We ran DFT (r2SCAN) on AgAu3Ga (space group P21/m) and found that its mean imaginary dielectric constant ε₂ due to interband transitions at wavelengths of 800 to 2500 nm is 39.